Within r2SCAN meta-GGA, Ti3Ta2C4 [C2/m] (rich: C) is found to have a surface formation energy of the most favourable termination of the easiest face at the C-rich extreme of 2.29 J m⁻² and a work function Φ for the most stable facet and termination at the C-rich limit of 3.28 eV. HfTiC [C2/m] was studied in r2SCAN meta-GGA, where its surface formation energy of the most favourable termination of the easiest face at the C-rich extreme equals 1.81 J m⁻² and its work function Φ for the most stable facet and termination at the C-rich limit equals 4.58 eV. Within r2SCAN meta-GGA, Sc2WC2 [C2/c] is found to have a surface formation energy of the most favourable termination of the easiest face at the C-rich extreme of 1.68 J m⁻² and a work function Φ for the most stable facet and termination at the C-rich limit of 3.53 eV. Within r2SCAN meta-GGA, Hf2SnC MAX phase is found to have a surface formation energy of the most favourable termination of the easiest face at the C-rich extreme of 0.98 J m⁻² and a work function Φ for the most stable facet and termination at the C-rich limit of 5.15 eV. Within DFT-LDA, HfNb3C4 [Pm-3m] (rich: C) is found to have a surface formation energy of the most favourable termination of the easiest face at the C-rich extreme of 1.93 J m⁻² and a work function Φ for the most stable facet and termination at the C-rich limit of 3.80 eV. Ti4WC5 [C2/m] (rich: C) was studied in r2SCAN meta-GGA, where its surface formation energy of the most favourable termination of the easiest face at the C-rich extreme equals 1.59 J m⁻² and its work function Φ for the most stable facet and termination at the C-rich limit equals 3.90 eV. Within r2SCAN meta-GGA, Ti3VC4 [Cmmm] is found to have a surface formation energy of the most favourable termination of the easiest face at the C-rich extreme of 1.60 J m⁻² and a work function Φ for the most stable facet and termination at the C-rich limit of 4.16 eV. Ta2Al4C5 [R-3m] was studied in r2SCAN meta-GGA, where its surface formation energy of the most favourable termination of the easiest face at the C-rich extreme equals 1.14 J m⁻² and its work function Φ for the most stable facet and termination at the C-rich limit equals 3.67 eV. Ta2Mo2C3 [R-3m] (rich: C) was studied in r2SCAN meta-GGA, where its surface formation energy of the most favourable termination of the easiest face at the C-rich extreme equals 1.85 J m⁻² and its work function Φ for the most stable facet and termination at the C-rich limit equals 3.87 eV. Y2NbC2 [C2/c] was studied in r2SCAN meta-GGA, where its surface formation energy of the most favourable termination of the easiest face at the C-rich extreme equals 1.32 J m⁻² and its work function Φ for the most stable facet and termination at the C-rich limit equals 2.83 eV. Ti2NbC3 [Pnma] was studied in r2SCAN meta-GGA, where its surface formation energy of the most favourable termination of the easiest face at the C-rich extreme equals 1.61 J m⁻² and its work function Φ for the most stable facet and termination at the C-rich limit equals 3.90 eV. Within r2SCAN meta-GGA, V12Al3C8 [P6_3/mcm] is found to have a surface formation energy of the most favourable termination of the easiest face at the C-rich extreme of 1.64 J m⁻² and a work function Φ for the most stable facet and termination at the C-rich limit of 4.22 eV. Hf3InC2 MAX phase was studied in r2SCAN meta-GGA, where its surface formation energy of the most favourable termination of the easiest face at the C-rich extreme equals 0.89 J m⁻² and its work function Φ for the most stable facet and termination at the C-rich limit equals 4.22 eV. Within r2SCAN meta-GGA, CaLa2C [P-3m1] is found to have a surface formation energy of the most favourable termination of the easiest face at the C-rich extreme of 0.48 J m⁻². Within DFT (PBEsol), Ti4AgC3 [P6_3/mmc] (rich: C) is found to have a surface formation energy of the most favourable termination of the easiest face at the C-rich extreme of 0.82 J m⁻² and a work function Φ for the most stable facet and termination at the C-rich limit of 3.56 eV.